Computed values

With r²SCAN+rVV10, we obtain for Ca₅PbBr₁₂ (space group C2/m) an average atomic basin volume of calcium from Bader analysis of 13.8 Å³, an average atomic basin volume of lead from Bader analysis of 25.0 Å³ and an average atomic basin volume of bromine from Bader analysis of 40.7 Å³.